the surface reaction TiCl₄* + SiI₃* ⟶ TiCl₃* + SiClI₃* on the Si/Ti-terminated Ti₅Si₃(0001) slab was studied in harmonic transition-state theory on RPBE//rev-vdW-DF2 (remark: the program warned about an electronic state; an adsorbed state has a lower form, perhaps behind a barrier; a pose with a barely broken bond is lower; close to its periodic image, so may depend on the cell's size; a much lower path may exist; the path's real top is probably higher; only an estimate, as no saddle converged), where its log10 of the reverse rate coefficient in s⁻¹ per surface site at 300 °C, for unit coverages of the reacting species equals -0.3.

A rhenium dopant on a silicon site (ReSi) in 4H-SiC (4H polytype, Si(h) site, q = 0, S = 1/2, symmetry ~Cs) was studied in r2SCAN on HSE06 geometries (remark: a mean over unlike nuclei or directions), where its total spin population on the C atoms equals 0.14 electrons, its total spin population on the Re atoms equals 0.71 electrons and its total spin population on the Si atoms equals 0.14 electrons.

Within r2SCAN+rVV10, acetic acid adsorbed on bare rutile GeO2(110) (molecularly adsorbed at 0.93 per nm²) (remark: at best metastable, as a reacted form is lower in r2SCAN+rVV10) is found to have a net Bader charge of the adsorbate of 0.10 e and a vacuum level shift ΔE_vac due to adsorption of -1.10 eV.

an O vacancy capturing one H in amorphous In-Y-O (In:Y = 5:1) was studied in r2SCAN (remark: a learned potential made the glass; not checked against measurements), where its standard deviation over sites of the reaction energy per H for filling the vacancy from H₂ gas, charge state 0 empty and +1 filled, Fermi level at the CBM equals 0.41 eV and its standard deviation over sites of the reaction energy per H for filling the vacancy from H₂ gas, charge state +2 empty and +1 filled, Fermi level at the CBM equals 0.25 eV.

Within PBEsol on HSE06 geometries, substitutional carbon paired with substitutional indium (CSi–InSi) in Si (charge 0, spin 1/2, about Cs symmetry, nucleus: In with 1 C at 2.31 Å and 3 Si at 2.56 to 2.61 Å, part of the defect, 2.61 Å from the atom with the most spin) (remark: the cell is far too small for this state; the isotropic part lacks core polarization) is found to have an isotropic hyperfine coupling constant a_iso for ¹¹⁵In of -24.6 MHz and an anisotropic ¹¹⁵In hyperfine interaction constant b (A∥ = a + 2b) of 23.9 MHz.

A phosphorus dopant on a silicon site paired with an yttrium dopant on a hafnium site (PSi–YHf) in hafnon (HfSiO₄) (charge +1, spin 1/2, about Cs symmetry, nucleus: P with 4 O at 1.53 to 1.54 Å, part of the defect, 5.28 Å from the atom with the most spin) was studied in HSE06 (remark: the isotropic part lacks core polarization), where its A_iso(³¹P) equals -0.02 MHz and its axial hyperfine parameter b of phosphorus-31 (with A∥ = a + 2b) equals 0.16 MHz.

Within PW6B95-D3(BJ)//ωB97X-D3(BJ), the reactant complex of the gas-phase reaction Ru(C2H5)Cp(CO)2 + SiF(OH)(OSiH3)2 → Ru(OSiF(OSiH3)2)Cp(CO)2 + C2H6 (singlet; second reactant: a molecular model of a silanol beside a fluoride; surface modeled: silica) (remark: not checked against measurements) is found to have a H(298 K) − ΣH(free reactants, 298 K) of -28.4 kJ mol⁻¹.

C-doped AlSb (F-43m, 2.7×10²⁰ cm⁻³, 1.56% of Sb sites substituted) (periodically repeated neutral impurity, at the pure host's r2SCAN+rVV10 lattice constants, SOC not included) was studied in TASK on r2SCAN geometries (remark: not checked against measurements), where its conduction band energy at the L point with respect to the CBM in the pristine host equals 0.373 eV, its L-valley energy shift with respect to the CB edge due to doping equals 0.033 eV, its energy of the Γ valley above the CBM (undoped) equals 0.956 eV and its change in Γ-valley energy upon doping, measured from the conduction band edge equals 0.024 eV.

An O atom (bonded to 3 Ga; 2.49 Å from the defect) at an O vacancy holding one H (charge +1; as H on metal; the missing O was bonded to 3 Ga; nearest metals Ga at 1.8 Å, Ga at 2.1 Å, Ga at 2.4 Å, Ga at 3.2 Å and Ga at 3.5 Å) in amorphous-phase Ga₂O₃ was studied in LAK on r2SCAN geometries (remark: such values missed their lab check; a learned potential made the glass), where its ¹⁷O quadrupolar coupling constant C_Q equals 6.15 MHz.

The band of the Si-N stretch of NH bonded to Hf and Si (one mode per cell) at the reacting site after the step N-Hf(NH2)(NEtMe)2* + NH3 → N-Hf(NH2)2(NEtMe)* + HNEtMe (earlier: Hf(NEtMe)4 binds at N-H and loses NEtMe as HNEtMe, then NH3 replaces the grafted group's NEtMe with NH2, releasing HNEtMe) on (0001) face of beta-Si₃N₄ carrying 6.0 NH₂ sites and 6.0 NH sites per nm² (cell covering 1.5 square nanometres) was studied in PBEsol (remark: not checked against measurements; the product may have lower forms; rough, from few k-points), where its I_IR per cell (in-plane, x + y) equals 69 km/mol.

A carbon dopant on a selenium site (CSe) in antimonselite (Sb₂Se₃) (4c Wyckoff site, 3 Sb neighbors at an average of 2.87 Å, chemical potentials referenced to the elemental phases (Δμ_i = 0)) was studied in HSE06 (remark: not checked against measurements), where its defect formation energy E^f for a mid-gap Fermi level equals 4.26 eV, its stable charge state q at midgap E_F equals -2 e, its energy of formation for net charge +4 with the electron chemical potential at the VBM equals 1.97 eV, its energy of formation for net charge +2 with the electron chemical potential at the VBM equals 2.90 eV and its energy of formation for net charge -2 with the electron chemical potential at the VBM equals 5.71 eV.

Within r2SCAN with half a core hole, an O atom (neighbours Zn at 1.97 Å (which has 4 O), Zn at 2.05 Å (6 O), In at 2.08 Å (6 O), In at 2.09 Å (5 O)) in non-crystalline In–Ga–Zn oxide with [In]:[Ga]:[Zn] = 2:3:1 (defect-free quenched configuration #1, spectral broadening 1 eV, measured ZnO peak used as the energy calibration standard) (remark: such values missed their lab check; a learned potential made the glass) is found to have an O K-edge absorption onset at a cross section of 0.25 Mb of 531.92 eV, an E_centroid (O K-edge XAS, 528–548 eV) of 539.04 eV, an E_peak (O K-edge XAS, peak 1 of 3) of 536.5 eV, an E_peak (O K-edge XAS, 2nd of 3 peaks) of 539.2 eV and a position of the 3rd of 3 oxygen K-edge X-ray absorption peaks of 546.2 eV.

Boron trapped by the iridium vacancy in IrO₂ (space group P4₂/mnm) (B coordination: 3 O, incl. E_f(V_Ir) vs. elemental Ir, B source: B₂H₆, H₂ released) was studied in r2SCAN (remark: not checked against measurements), where its heat of solution without zero-point correction equals -1.34 eV and its solution energy E_sol including zero-point energy equals -1.63 eV.

Al on Zr's site next to interstitial F in monoclinic ZrO2 (space group P21/c) (charge -1, spin 1/2, about C1 symmetry, nucleus: F with 3 Zr at 2.15 to 2.64 Å and 3 O at 2.40 to 2.44 Å, part of the defect, 2.4 Å from the atom with the most spin) was studied in r2SCAN on HSE06 geometries (remark: this charge is never the stable one; in a test radical the isotropic part was over 25% off the all-electron value), where its a_iso(¹⁹F) equals -6.87 MHz and its ¹⁹F dipolar hyperfine coupling T (A∥ = A_iso + 2T) equals -3.01 MHz.

C on O's site next to W on Hf's site in monoclinic HfO2 (space group P21/c) (charge +1, spin 1/2, on the O site with 4 Hf at a mean 2.20 Å, about C1 symmetry, nucleus: Hf with 6 O at 2.03 to 2.23 Å and 1 C at 2.44 Å, 2.44 Å from the atom with the most spin) was studied in HSE06 (remark: hardly checked against measurements for such a metal; this charge is never the stable one; the isotropic part lacks core polarization), where its isotropic component of the ¹⁷⁷Hf hyperfine tensor equals 39.8 MHz and its axial part (A∥ − A_iso)/2 of the ¹⁷⁷Hf hyperfine tensor equals 8.11 MHz.

Within LAK on r2SCAN geometries, an O atom (bonded to 1 In and 3 Zn; 2.92 Å from the defect) at an O vacancy (charge +2; the missing O was bonded to 1 In and 3 Zn; nearest metals Zn at 2.0 Å, Zn at 2.1 Å, Zn at 2.5 Å, In at 2.8 Å and In at 2.9 Å) in non-crystalline In-Zn oxide of metal composition In:Zn = 1:2 (remark: such values missed their lab check; a learned potential made the glass; includes a lasting rearrangement of the glass) is found to have a ¹⁷O quadrupolar coupling constant C_Q of 2.27 MHz.

Within RPBE//rev-vdW-DF2, adsorbed OH on the rhodium (111) surface already bearing 1.9 methylcyclopentadienyl groups per square nanometer (1.57 nm² of surface per periodic cell) (remark: the same calculation in rev-vdW-DF2 missed its lab check on clean surfaces; the clean surface's cell may differ in width) is found to have a change in E_ads with respect to the pristine surface (positive = less strongly bound) of -0.03 eV.

gaseous GaH3(PMe3) (name: trihydrido(trimethylphosphine)gallium) was studied in G0W0@ωB97X-D3(BJ)//ωB97X-D3(BJ) (remark: not checked against measurements), where its E_B of occupied level 8 (numbered from the HOMO, degenerate levels grouped) equals 16.1 eV, its E_B of occupied level 9 (numbered from the HOMO, degenerate levels grouped) equals 18.7 eV, its E_B of occupied level 10 (numbered from the HOMO, degenerate levels grouped) equals 23.3 eV, its E_B of occupied level 11 (numbered from the HOMO, degenerate levels grouped) equals 24.3 eV and its E_B of occupied level 12 (numbered from the HOMO, degenerate levels grouped) equals 25.1 eV.

Within ωB97M-V/SMD//B3LYP-D4 with 12 explicit outer waters, aqueous [Ce(C4H5NO4)(H2O)6]⁺ (tricapped trigonal prismatic, doublet, ligand bound by 1 amine N and 2 carboxyl O; ligand, in any protonation state: iminodiacetate) is found to have a total intrinsic atomic orbital (IAO) charge on the outer waters of 0.12 e.

Antimony diffusion by exchange with a vacancy in TaC (space group Fm3̄m) (substitutional on the Ta site, paired with V_Ta) was studied in r2SCAN, where its QTAIM charge of Sb in the ground-state configuration equals 1.82 e, its local magnetic moment on Sb in the most stable configuration equals 0 Bohr magnetons, its defect relaxation volume in the ground state equals 2.8 Å^3 and its d_min(Sb-C) in the lowest-energy configuration equals 2.17 Å.

Within harmonic transition-state theory on RPBE//rev-vdW-DF2, the reaction Ru(CH2CHCHCH2)(PhEt)* → Ru(cyclo[C(CHCH3)CHCHCHCHCH])(CH2CHCHCH2)* + H* on Ru(0001) precovered with 5.0 O per nm² (1.59 nm² cell, PhEt: ethylbenzene) (remark: a pose with a barely broken bond is lower; an adsorbed state may be short-lived; may be too fast, as any rise to the separated fragments isn't counted; the reactant is unbound in this method, so this means little) is found to have a log10 k_f(200 °C) in s⁻¹ of 9.9, a log10 k_f(300 °C) in s⁻¹ of 10.5 and a log10 k_f(400 °C) in s⁻¹ of 11.0.

A Ga atom (bonded to 5 O; to 6 O without the defect; 2.31 Å from the defect) at an O vacancy holding two H (charge 0; as two H on metals; the missing O was bonded to 1 In, 1 Ga and 2 Zn; nearest metals Zn at 1.9 Å, Zn at 2.0 Å, In at 2.2 Å, Ga at 2.3 Å and Ga at 3.6 Å) in non-crystalline In–Ga–Zn oxide with [In]:[Ga]:[Zn] = 1:4:1 was studied in LAK on r2SCAN geometries (remark: such values missed their lab check; a learned potential made the glass; includes a lasting rearrangement of the glass), where its ⁷¹Ga quadrupole coupling C_Q (eQV_zz/h) equals -9.2 MHz.

rock salt Al0.67Sc0.33N with As on 2.08% of the anion sites (zero stress, one Al₃₂Sc₁₆N₄₇As special quasirandom structure (SQS)) was studied in r2SCAN+rVV10, where its cell volume normalised by the number of cation sites equals 19.13 Å^3.

P at the coincidence interface of Ir(111) with two sheets of graphene (most stable site, one solute atom per 0.83 nm², matched at 13:16 surface cells, rotated by 13.9°, graphene strained by -0.5% and -0.5%) was studied in r2SCAN+rVV10 (remark: an idealized interface, with no sites tried inside the graphene), where its distance from the P solute to the nearest Ir atom equals 2.20 Å, its distance from the P solute to the nearest C atom equals 2.40 Å, its q_Bader of the P solute equals 0.36 e, its on-site moment of the P solute by Hirshfeld population analysis equals 0.00 Bohr magnetons and its Voronoi polyhedral volume of the P solute atom equals 15.6 Å^3.